Simulation summary

layer of atomic N on the Si/Ti-terminated C54-TiSi2(131) surface, axes a < b < c, 9.5 N atoms/nm² / BEEF-vdW on rescaled rev-vdW-DF2 geometries (remark: the same calculation in rev-vdW-DF2 missed its lab check on pure metals; the layer reconstructs the surface, and other reconstructions may be lower) / mean adsorption energy per N atom, N taken from gaseous NH₃ minus 3/2 H₂, negative if exothermic -0.17 eV
a layer of atomic N on the Mo(111) surface, 9.7 N atoms/nm² / rev-vdW-DF2 (remark: this method missed its lab check on pure metals; the layer reconstructs the surface, and other reconstructions may be lower) / mean adsorption energy per N atom, N taken from gaseous NH₃ minus 3/2 H₂, negative if exothermic -0.57 eV